## Sn₃SeTe₂ [No. 164], (101̄0) surface, t_film = 7.6 Å
GGA-PBEsol results
calculated Eg: 0.4 eV

## GeIn₂Te₄, neutral tellurium-on-indium antisite (Te(In)) in a sheet, 28-atom supercell
DFT-LDA results
remark: doubtful
work function Φ: 5.0 eV

## Hf₅CPN₃ [No. 8]
PET-OMat-S (machine-learned potential) results
GH: 123.3 GPa
Young's modulus (Voigt–Reuss–Hill average): 310.9 GPa
maximum phonon frequency at Γ (simulation cell): 605.2 cm^-1
mixing energy relative to Hf₅CN₄ and Hf₅CP₄ in the I4/m structure: 162.8 meV atom⁻¹
Poisson's ratio from the Hill-averaged bulk and shear moduli: 0.261
polycrystalline P-wave velocity: 5.550 km/s

## Se3S5 [Cm]
r²SCAN+D3(BJ) results
calculated Eg: 0.0 eV

## AgTaO₃ (silver tantalate) [No. 167]
MACE-MPA-0 (machine-learned potential) results
E_f: -2.2 eV per atom

## Ge₃Si₃N₈ [No. 6], sulfur substitutional on nitrogen (S(N)) (site 7 of 8), 1 of 16 replaced
r²SCAN+rVV10 results
remark: doubtful: it includes the strain energy of another functional's geometry
substitutional energy: 4.2 eV

## rhombohedral cadmium metastannate, (0001) surface, t_film = 10.0 Å
vdW-DF2 results
calculated Eg: 1.6 eV
expt.: bulk CdSnO3 (ilmenite, R-3): band gap 3.07 eV

## Ba [Im-3m], La substituting for Ba, 1 in 32
r²SCAN results
remark: doubtful: it includes the strain energy of another functional's geometry
substitutional energy: 0.7 eV

## Mg3Sn [P63/mmc]
GGA-PBE results
remark: doubtful: it includes the strain energy of another functional's geometry
E_f: -0.1 eV per atom

## chalcopyrite magnesium silicon nitride [No. 122], (110) surface, t_film = 8.1 Å
GGA-PBE results
remark: doubtful: it includes the strain energy of another functional's geometry
γ_surf: 2.0 J/m^2

## Pt₄S₃Se₅ [No. 156]
optB88-vdW results
average DOS within approximately ±0.4 eV of the Fermi level: 0.200 states/eV per atom

## FeNiB₂ [No. 11], (010) surface, t_film = 7.5 Å
GGA-PBEsol results
remark: doubtful
average nearest-neighbor distance: 1.917 angstrom
distance between the top and bottom atomic planes of the slab: 5.937 angstrom
minimum distance between any two atoms: 1.757 angstrom

## simple cubic germanium, (111) surface, t_film = 7.7 Å
GGA-PBEsol results
average nearest-neighbor distance: 2.565 angstrom
distance between the top and bottom atomic planes of the slab: 5.848 angstrom
minimum distance between any two atoms: 2.523 angstrom

## α-platinic oxide [No. 164], nanosheet, 2-layer stack
r²SCAN+D3(BJ) results
cleaving energy: 0.5 J/m^2

## CsAlSO [No. 74]
GGA-PBE results
electron band mass: 0.34 m0

## AgBiS₂ (silver bismuth sulphide) [No. 166], (112̄0) surface, t_film = 8.0 Å
GGA-PBEsol results
average nearest-neighbor distance: 2.469 angstrom
distance between the top and bottom atomic planes of the slab: 6.566 angstrom
minimum distance between any two atoms: 2.327 angstrom

## AlB₃N₄, nanosheet
GGA-PBEsol results
average in-plane Young's modulus of the sheet: 183.1 N/m

## Cr₂Ti₂HfZrN₆ [No. 5]
GGA-PBEsol results
remark: doubtful: it includes the strain energy of another functional's geometry
E_f: -1.4 eV per atom

## In₃AsSb₂ [No. 44], (100) surface, t_film = 6.9 Å
GGA-PBE results
γ_surf: 0.4 J/m^2

## coloradoite (mercury(II) telluride), (110) surface, t_film = 6.9 Å
HSE results
electron affinity χ: 3.9 eV
expt.: HgTe (F-43m): electron affinity 5.5 eV

## Fe₃Co₃Si₂ [No. 160], arsenic substitutional on silicon (As(Si)) (next to 5 Co and 3 Fe), dopant: As, 12.5%
GGA-PBEsol results
a-axis lattice constant: 3.929 angstrom
c: 19.27 angstrom
mean dopant-site bond length (CN = 8): 2.425 angstrom
ΔV_atom/V_atom: 0.819 %

## Ni₂Cu₃ [No. 12], (001) surface, t_film = 12.1 Å
r²SCAN results
work function Φ: 4.5 eV

## Ag₂S (disilver sulfide) [No. 63], (100) surface, t_film = 9.3 Å
r²SCAN results
remark: doubtful: it includes the strain energy of another functional's geometry
γ_surf: 0.3 J/m^2

## β-trisilicon tetranitride
r²SCAN+D3(BJ) results
calculated widest band gap in the vicinity of the Fermi level: 4.895 eV
calculated HOMO-LUMO gap: 4.895 eV
expt.: Si3N4 (amorphous): band gap 5.0 eV (stoichiometric)

## Ga₂O₃ (gallium sesquioxide), (100)-oriented film, around 12 angstroms thick, outermost gallium swapped out for indium
DFT-LDA results
average nearest-neighbor distance: 1.863 angstrom
geometric thickness (center to center of the outermost atoms): 10.38 angstrom
dNN between a substituted site and the rest of the film: 2.070 angstrom

## In2GaAsP2 [Cc], (010) surface, 12.3 Å film
DFT-LDA results
electron affinity χ: 4.1 eV

## GeBiSbSe₄ [No. 160], nanosheet, 2-layer stack
rev-vdW-DF2 results
remark: doubtful
work function Φ: 4.8 eV

## LuBiAl₂O₆ [No. 146]
DFT-LDA results
orientationally averaged effective hole mass (harmonic average): 1.552 m0

## 3R-gallium monoselenide, bismuth substitutional on selenium (Bi(Se)) (site 1 of 2), doped at 1 in 14, biaxially strained by +2% in the (0001) plane
r²SCAN results
remark: doubtful: it includes the strain energy of another functional's geometry
substitutional energy: 2.1 eV

## bcc Fe [Im-3m], (001) surface, 7.1 Å film
GGA-PBE results
net magnetization: 2.7 μB/atom

## TiNiGeSi [No. 31]
SevenNet-0 (machine-learned potential) results
wavenumber of the lowest-lying optical phonon at the Brillouin zone centre (negative if imaginary): 71.22 cm^-1

## TaWTe4 [P-6m2], neutral W interstitial, 24-atom cell
rev-vdW-DF2 results
average DOS within approximately ±0.4 eV of the Fermi level: 0.542 states/eV per atom